Computed values

Ca<sub>2</sub>Pt<sub>2</sub>Au (C2/c) was studied in r2SCAN meta-GGA, where its permittivity at 633 nm (ε1) equals 1.3 and its permittivity at 633 nm (ε2) equals 15.